DFT results

At the r²SCAN+rVV10 level, Ge0.15Sb0.12Te0.26Se0.47 glass (remark: a learned potential made the glass) shows a mean Born charge of Ge of 2.52 e, a mean Born charge of Sb of 2.86 e, a mean Born charge of Se of -1.52 e and a mean Born charge of Te of 0.04 e.
At the r²SCAN+rVV10 level, Ta0.68Hf0.32O2.34 glass (remark: a learned potential made the glass) shows a mean Born charge of Hf of 5.19 e, a mean Born charge of O of -2.43 e and a mean Born charge of Ta of 5.92 e.
At the r²SCAN+rVV10 level, In0.2Ge0.37Se0.43 glass (remark: a learned potential made the glass) shows a mean Born charge of Ge of 1.21 e, a mean Born charge of In of 3.01 e and a mean Born charge of Se of -2.46 e.
At the r²SCAN+rVV10 level, Zn0.48Ge0.3Ga0.22O1.41 glass (remark: a learned potential made the glass) shows a mean Born charge of Ga of 2.89 e, a mean Born charge of Ge of 3.33 e, a mean Born charge of O of -1.90 e and a mean Born charge of Zn of 2.14 e.
At the r²SCAN+rVV10 level, amorphous Ta56Nb30Ge14 oxide (remark: a learned potential made the glass) shows a mean Born charge of Ge of 4.01 e, a mean Born charge of Nb of 6.12 e, a mean Born charge of O of -2.46 e and a mean Born charge of Ta of 6.27 e.
At the r²SCAN+rVV10 level, amorphous Si73Ca27 oxide (remark: a learned potential made the glass) shows a mean Born charge of Ca of 2.35 e, a mean Born charge of O of -1.70 e and a mean Born charge of Si of 3.16 e.
At the r²SCAN+rVV10 level, Si-H glass (45 at.% H, balance Si, ρ = 1.650 g/cm³) (remark: a learned potential made the glass) shows a mean Born charge of H of -0.50 e and a mean Born charge of Si of 0.41 e.
According to r²SCAN+rVV10, Al0.47Hf0.2Zr0.19Si0.14O1.765 glass (remark: a learned potential made the glass) has a mean Born charge of Al of 2.93 e, a mean Born charge of Hf of 4.71 e, a mean Born charge of O of -2.09 e, a mean Born charge of Si of 3.35 e and a mean Born charge of Zr of 4.79 e.
According to r²SCAN+rVV10, AlHfOxNy glass (Al:Hf = 56:44, O:N = 87:13) (remark: a learned potential made the glass) has a mean Born charge of Al of 2.90 e, a mean Born charge of Hf of 4.67 e, a mean Born charge of N of -2.67 e and a mean Born charge of O of -2.23 e.
According to r²SCAN+rVV10, amorphous B63Si20Mg17 oxide (remark: a learned potential made the glass) has a mean Born charge of B of 2.21 e, a mean Born charge of Mg of 2.02 e, a mean Born charge of O of -1.57 e and a mean Born charge of Si of 3.20 e.
According to r²SCAN+rVV10, As0.2Te0.53S0.27 glass (remark: a learned potential made the glass) has a mean Born charge of As of 2.28 e, a mean Born charge of S of -1.89 e and a mean Born charge of Te of 0.08 e.
According to r²SCAN+rVV10, Ge0.13Si0.18Te0.22Se0.47 glass (remark: a learned potential made the glass) has a mean Born charge of Ge of 2.12 e, a mean Born charge of Se of -1.33 e, a mean Born charge of Si of 2.35 e and a mean Born charge of Te of -0.36 e.
According to r²SCAN+rVV10, Si0.9Li0.1O1.85 glass (remark: a learned potential made the glass) has a mean Born charge of Li of 1.06 e, a mean Born charge of O of -1.62 e and a mean Born charge of Si of 3.21 e.
At the r²SCAN+rVV10 level, Al0.59Si0.26Zr0.15O1.705 glass (remark: a learned potential made the glass) shows a mean Born charge of Al of 2.84 e, a mean Born charge of O of -1.87 e, a mean Born charge of Si of 3.26 e and a mean Born charge of Zr of 4.59 e.
At the r²SCAN+rVV10 level, Ge0.19Si0.11As0.29Se0.41 glass (remark: a learned potential made the glass) shows a mean Born charge of As of 0.04 e, a mean Born charge of Ge of 1.88 e, a mean Born charge of Se of -1.51 e and a mean Born charge of Si of 2.27 e.
According to r²SCAN+rVV10, amorphous Ge55Ta45 oxide (remark: a learned potential made the glass) has a mean Born charge of Ge of 3.81 e, a mean Born charge of O of -2.11 e and a mean Born charge of Ta of 5.78 e.
According to r²SCAN+rVV10, Ta0.55Nb0.45O2.5 glass (remark: a learned potential made the glass; the cells have voids) has a mean Born charge of Nb of 6.22 e, a mean Born charge of O of -2.51 e and a mean Born charge of Ta of 6.24 e.
According to r²SCAN+rVV10, Al0.57B0.43O1.5 glass (remark: a learned potential made the glass) has a mean Born charge of Al of 2.80 e, a mean Born charge of B of 2.18 e and a mean Born charge of O of -1.68 e.
At the r²SCAN+rVV10 level, B0.43Al0.32Si0.25O1.625 glass (remark: a learned potential made the glass; the cells have voids) shows a mean Born charge of Al of 2.73 e, a mean Born charge of B of 2.17 e, a mean Born charge of O of -1.60 e and a mean Born charge of Si of 3.15 e.
According to r²SCAN+rVV10, Al0.6Ta0.4O1.9 glass (remark: a learned potential made the glass) has a mean Born charge of Al of 3.00 e, a mean Born charge of O of -2.08 e and a mean Born charge of Ta of 5.35 e.
At the r²SCAN+rVV10 level, SiYCaOxNy glass (Si:Y:Ca = 55:36:9, O:N = 47:53) (remark: a learned potential made the glass) shows a mean Born charge of Ca of 2.46 e, a mean Born charge of N of -2.52 e, a mean Born charge of O of -2.18 e, a mean Born charge of Si of 3.08 e and a mean Born charge of Y of 3.62 e.
According to r²SCAN+rVV10, amorphous Sn40Ga36Al24 oxide (remark: a learned potential made the glass) has a mean Born charge of Al of 2.93 e, a mean Born charge of Ga of 3.02 e, a mean Born charge of O of -1.99 e and a mean Born charge of Sn of 3.98 e.
According to r²SCAN+rVV10, amorphous Al47Si33Hf20 oxide (remark: a learned potential made the glass) has a mean Born charge of Al of 2.85 e, a mean Born charge of Hf of 4.40 e, a mean Born charge of O of -1.87 e and a mean Born charge of Si of 3.32 e.
At the r²SCAN+rVV10 level, Sn0.36In0.28Zn0.18Zr0.18O1.68 glass (remark: a learned potential made the glass) shows a mean Born charge of In of 3.35 e, a mean Born charge of O of -2.20 e, a mean Born charge of Sn of 4.07 e, a mean Born charge of Zn of 2.23 e and a mean Born charge of Zr of 5.01 e.